{"formula": "MgLa2CoO6", "sg": "R-3", "case": "+1.6% uniaxial strain along [0001]", "xc": "optB86b-vdW", "mean density of states in a window of roughly ±0.2 eV centred on EF [states/eV per atom]": 0.567, "electron spin polarization in an energy window around EF [%]": -99.80, "max. atomic spin moment ms [μB]": 0.735}
{"formula": "Sn₂AuPdNi₂", "sg": "P4/nmm", "xc": "hybrid DFT (HSE06)", "mean density of states in a window of roughly ±0.4 eV centred on EF [states/eV per atom]": 0.422}